ZnCu₃NiCo₃ [P6̄m2]
functional: PW91
net magnetic moment μ: 0.61 μB per atom